monoclinic HfO2, Nb_Hf–S_O by hybrid DFT (HSE06) (remark: Nb_Hf–S_O(+7) may not be converged; a level of Nb_Hf–S_O may be missing) -> (5+/7+) thermodynamic transition level above the valence band edge 0.63 eV, (5+/7+) thermodynamic transition level below the conduction band edge 5.06 eV